Calculated properties

- oxygen vacancy with an added nitrogen atom near the interface of SiO2 deposited on GaN(1-100), 0.7 Å into the amorphous SiO2 from interface 1: HISS (remark: one site in one model; the defect moves or rebonds away from this site; includes a wider rearrangement of the stack; not checked against measurements) passivation reaction energy relative to N2 molecules, with the Fermi level at GaN midgap (negative if exothermic) 0.07 eV, reaction energy of passivation by NH3 with 3/2 H2 released (negative if exothermic), E_F at mid-gap of GaN 1.30 eV
- N-decorated V_O near the interface between amorphous Al2O3 and the (-201) face of β-Ga2O3, 1.1 Å into the amorphous Al2O3 from interface 1: r²SCAN (remark: one site in one model; a lower structure may be missing; not checked against measurements) passivation reaction energy (negative if exothermic) exchanging atoms with N2 molecules (Fermi level at mid-gap of β-Ga2O3) 0.37 eV, passivation reaction energy (negative if exothermic) from NH3, releasing 3/2 H2 (Fermi level at mid-gap of β-Ga2O3) 1.36 eV
- V_O+N near the a-Al2O3/SnO(001) interface, 1.1 Å into the amorphous Al2O3 from interface 1: HISS (remark: one site in one model; not checked against measurements) passivation reaction energy relative to N2 molecules, with the Fermi level at SnO midgap (negative if exothermic) -1.57 eV, reaction energy of passivation by NH3 with 3/2 H2 released (negative if exothermic), E_F at mid-gap of SnO -0.34 eV